DFT results

We ran DFT-PBEsol on Al3Ga3P2Sb4 (P3m1) (+1.5% uniaxial strain along [11-20], other dimensions held) (remark: without LO-TO splitting) and found that its top zone-centre optical mode is 409 1/cm.

When LaMg3 (Fm-3m) is calculated with DFT (r2SCAN) (remark: without LO-TO splitting), the top zone-centre optical mode is 230 1/cm.

When Ga2Mg3Ca3 (P-62m) is calculated with PET-OMAD-S (machine-learned potential) (remark: without LO-TO splitting), the top zone-centre optical mode is 208 1/cm.

When Ga2Cu2SeTe3 (C2) (-2.4% biaxial strain in the (001) plane) is calculated with DFT-PBEsol (remark: without LO-TO splitting), the top zone-centre optical mode is 234 1/cm.

When zinc-blende CdSe (F-43m) (-2% biaxial strain in the (110) plane) is calculated with PET-OMat-S (machine-learned potential) (remark: without LO-TO splitting), the top zone-centre optical mode is 163 1/cm. Experiment gives unstrained CdSe (zincblende, F-43m) a zone-centre TO phonon of 169 cm⁻¹ (300 K).

We ran HSE12 on CsLi2Sb (Fm-3m) (remark: without LO-TO splitting) and found that its top zone-centre optical mode is 191 1/cm.

We ran Stillinger-Weber (force field) on Zn3CdTeSSe2 (Amm2) (remark: without LO-TO splitting) and found that its top zone-centre optical mode is 403 1/cm.

When Cd2Cs (Imma) is calculated with DFT (r2SCAN) (remark: without LO-TO splitting), the top zone-centre optical mode is 86 1/cm.

We ran DFT (r2SCAN) on Sn5GeSi3C3 (Cm) (+1% biaxial strain in the (010) plane) (remark: without LO-TO splitting) and found that its top zone-centre optical mode is 561 1/cm.

We ran DFT-PBEsol on Co3IrNb2 (R-3m) (on the lattice of Zr2IrCo3) (remark: without LO-TO splitting) and found that its top zone-centre optical mode is 303 1/cm.

We ran DFT (r2SCAN) on Mg3Zn2Se2Te3 (Imm2) (on the lattice of Cd3Zn2Se2Te3) (remark: without LO-TO splitting) and found that its top zone-centre optical mode is 303 1/cm.

We ran DFT-PBEsol on Al3P2As (P3m1) (remark: without LO-TO splitting) and found that its top zone-centre optical mode is 434 1/cm.

We ran DFT (r2SCAN) on Pb4CoCuAg2N2 (I4/mmm) (remark: without LO-TO splitting) and found that its top zone-centre optical mode is 943 1/cm.

When SrRhF6 (R-3) is calculated with DFT-PBEsol (remark: without LO-TO splitting), the top zone-centre optical mode is 603 1/cm.

We ran PET-OMAD-S (machine-learned potential) on chalcopyrite AlAgS2 (I-42d) (+2.4% biaxial strain in the (001) plane) (remark: without LO-TO splitting) and found that its top zone-centre optical mode is 425 1/cm.

When PbSnNb10 (C2/m) (-0.75% uniaxial strain along [100]) is calculated with DFT (r2SCAN) (remark: without LO-TO splitting), the top zone-centre optical mode is 245 1/cm.